Computed values

formula & symmetry & case & method & remark & top zone-centre optical mode [cm^-1] \\
\hline
TiRhAg2 & I4/mmm & at 3 GPa & r²SCAN & without LO-TO splitting & 235 \\
WAl & Fd-3m & - & LDA & without LO-TO splitting & 356 \\
Ta$_{2}$Ga & P6$_{3}$/mmc & - & PBEsol & without LO-TO splitting & 233 \\
L12 trinickel silicide & - & +1% uniaxial strain along [110] & r²SCAN & without LO-TO splitting & 337 \\